{"formula": "B1 scandium monosulfide", "xc": "DFT (PBEsol)", "DOS near E_F (about ±0.2 eV) [states/eV per atom]": 0.504, "Fermi-surface average of v_F [10⁵ m/s]": 7.556, "isotropically averaged Drude plasma energy [eV]": 6.802, "orientation-averaged ρλ product [10⁻¹⁶ Ω m²]": 8.462}
{"formula": "LaCuSi", "sg": "No. 194", "xc": "DFT (PBEsol)", "remark": "doubtful", "DOS near E_F (about ±0.2 eV) [states/eV per atom]": 0.473, "ρλ along the c-axis [10⁻¹⁶ Ω m²]": 67.92}